Calculated properties

amorphous In-Ga-Zn oxide (In:Ga:Zn = 5:1:3), In atom (bonded to 5 O at 2.05 to 2.26 Å), defect-free, quenched sample 5
functional: r2SCAN with semicore states
remark: such values missed their lab check, which had only other elements; a learned potential made the glass
quadrupole coupling C_Q of ¹¹⁵In: 130 MHz

gaseous Ga(NH2)2, name: diamidogallium
functional: binary-encounter-Bethe (BEB) theory on G0W0 levels//ωB97X-D3(BJ)
remark: not checked against measurements
electron energy at the peak of the ionization cross section: 76 eV

C_O + H near the interface of amorphous SiO2 on amorphous InGaZnO4, a-InGaZnO4 side of interface 2, d = 2.2 Å
functional: HISS
remark: one site in one model; one charge is only metastable; the glass itself may hold the carrier; the passivant doesn't stay bonded at the defect; includes a wider rearrangement of the stack; an unsure charge correction; the same calculation in HSE06 missed its lab check
transition level above valence band of amorphous InGaZnO4 (+7/+5): 3.93 eV

surface reaction MoCl4(ads) + Al(ads) → MoCl3(ads) + AlCl(ads) on Mo(321) bearing 5.4 preadsorbed Al per nm², surface cell area 1.11 nm²
functional: RPBE//rev-vdW-DF2
remark: the clean surface was searched harder than the layer; only an estimate, as no saddle converged
energy of the transition state less that on the clean surface, both relative to the gas: 1.83 eV

the gas-phase protolysis HfH2(CH3O)2 + H2 → HfH3(CH3O) + CH3OH
functional: ωB97M-V//ωB97X-D3(BJ)
remark: this method missed its lab check on transition metals' reaction enthalpies
reaction enthalpy at 298 K: 194.7 kJ/mol
Gibbs energy of reaction at 100 °C and 1 bar: 186.4 kJ/mol
Gibbs energy of reaction at 200 °C and 1 bar: 183.7 kJ/mol
Gibbs energy of reaction at 300 °C and 1 bar: 181.2 kJ/mol
Gibbs energy of reaction at 400 °C and 1 bar: 178.7 kJ/mol

amorphous ZnSnO3, reaction Zn-O + HF → Zn-F + H-O of one molecule with one Zn-O bond, at one 1.93 Å bond picked as typical, with the attacked Zn bonded to 4 O, and the leaving O to 3 Zn and 1 Sn at angles of 110°, 119° and 126° to the bond
functional: PBE0-D3(BJ) on r2SCAN+rVV10 geometries
remark: a learned potential made the glass; the molecule falls apart with no barrier; the attacked bond doesn't fully break
calculated gap of the cell at Γ (in the product): 3.12 eV

the reaction Ir(CH3C(O)CHC(CH2)O)* → Ir* + CH3C(O)CHC(CH2)O* on Ir(100)
functional: rev-vdW-DF2
remark: this method missed its lab check; the barrier may be too low, as DFT didn't follow the whole path
activation barrier from the adsorbed reactant: 0.71 eV

clean Ru(0001) surface, band of the Ru-O stretch of O bonded to Mo and Ru (the lower in wavenumber of 2 such; one mode per cell) at the reacting site before the step MoO2Cl* → MoO2* + Cl* (earlier: MoO2Cl2 dissociates at its bond to Cl), cell area 1.0 nm²
functional: rev-vdW-DF2
remark: not checked against measurements
infrared intensity (per cell, field normal to the surface): 0.1 km/mol

substitutional silicon defect (Si_C) near the SiO2-on-SiC interface (4H polytype, (11-20) plane), on the 4H-SiC side, 6.8 Å from interface 1, site with 4 Si nearest neighbors
functional: HSE06
remark: one site in one model; shallow levels aren't counted
stable charge with the Fermi level at the VBM of 4H-SiC: 1 e
stable charge with the Fermi level at the CBM of 4H-SiC: 0.00 e

monoclinic HfO2(-111), OH-terminated with 2.3 terminal and 2.3 bridging groups per nm², where F substitutes for OH at 3.1 per nm², recoil ejection of HfF from the surface, E_kick = 22.49 eV away from the surface along its normal, on HfF as a whole incl. bridging ligands, single run, 6 Hf-O and 1 F-Hf anchoring bonds, Hf 2.66 Å below the topmost atom, 1.31 nm² cell, 0 K, fragment tracked as kicked atoms with attached ligands, dissociated ones removed
functional: r2SCAN molecular dynamics
remark: may be off, as the trajectory didn't conserve energy well
force pulling the departing fragment back (at 11.8 fs): 6.16 eV/Å
force pulling the departing fragment back (at 23.8 fs): 6.20 eV/Å
force pulling the departing fragment back (at 35.8 fs): 5.68 eV/Å
force pulling the departing fragment back (at 49.3 fs): 4.49 eV/Å
force pulling the departing fragment back (at 65.8 fs): 2.71 eV/Å
force pulling the departing fragment back (at 82.3 fs): 3.20 eV/Å

an extra Sn atom in amorphous Pd80Si20, relaxed from the largest voids, mean over sites
functional: r2SCAN
remark: a learned potential made the glass
Bader charge of Sn (at the easiest hop's saddle): 0.86 e
Bader volume of Sn (at the easiest hop's saddle): 16.1 Å³
magnetic moment of Sn (at the easiest hop's saddle): 0 μB
distance from Sn to its nearest atom (at the easiest hop's saddle): 2.52 Å

aqueous-phase reaction of OH⁻ with Si(SiH3)2(OH)-SiH3 (Si cluster model) that breaks the Si-Si bond, associative pathway, 2 additional explicit waters, etchant concentration 1 mol/L
functional: DLPNO-CCSD(T)/CBS//B3LYP-D4 plus ωB97M-V/SMD solvation
remark: this method missed its lab check
Gibbs energy barrier at 25 °C (largest rise from the reactants or any minimum reached first): 64.0 kJ/mol
log10 of the Eyring rate per bond in s⁻¹ (25 °C, 1 mol/L of etchant): 1.6

Y/Ta co-doped orthorhombic Pbcn HfO2 with 6.25% Y and 6.25% Ta on the cation sites, epitaxially strained to the (001) plane of the polar phase at 0% biaxial strain, in its own lowest-energy orientation, single Hf28Y2Ta2O64 SQS
functional: r2SCAN+rVV10
mean Bader charge of Y: 2.27 e
mean Bader charge of Hf: 2.74 e
mean Bader charge of Ta: 3.05 e
mean Bader charge of O: -1.37 e

the reaction tmeda* → CH3N(CH3)CH2CHN(CH3)CH3* + H* on Al-terminated NiAl(100), tmeda: tetramethylethylenediamine
functional: r2SCAN+rVV10//rev-vdW-DF2
remark: not checked against measurements
reaction energy (each species adsorbed separately): -0.77 eV

a-InZnO (In:Zn = 1:2), O atom (neighbours Zn at 1.91 Å (which has 4 O), Zn at 1.93 Å (4 O), In at 2.15 Å (5 O); 3.14 Å from the defect) at an O vacancy (charge +2; the missing O was bonded to 1 In and 3 Zn; nearest metals Zn at 2.5 Å, In at 2.8 Å, Zn at 2.9 Å, Zn at 3.0 Å and Zn at 3.1 Å), broadening of 1 eV, energy axis shifted so the ZnO peak matches experiment
functional: r2SCAN with half a core hole
remark: such values missed their lab check; a learned potential made the glass
peak energy of the O K-edge absorption (5th of 5 peaks): 544.4 eV

exchange reaction NbH2Cl3(g) + SiH4(g) → NbH3Cl2(g) + SiH3Cl(g)
functional: transition-state theory with Eckart tunneling on ωB97M-V//ωB97X-D3(BJ)
remark: not checked against measurements; a lower saddle may exist
log10 of the reaction probability per collision (100 °C, high-pressure limit): -15.5
log10 of the reaction probability per collision (200 °C, high-pressure limit): -13.3
log10 of the reaction probability per collision (300 °C, high-pressure limit): -11.8
log10 of the reaction probability per collision (400 °C, high-pressure limit): -10.7